Computed values

Q: What does LDA+SOC give for tetragonal Y$_{3}$LuCu$_{4}$C$_{4}$ (yttrium lutetium copper carbide) [I-42m] (remark: doubtful: it includes the strain energy of another functional's geometry)?
A: The mixing enthalpy with respect to P42/mmc YCuC and P42/mmc LuCuC is 1.407 meV/atom.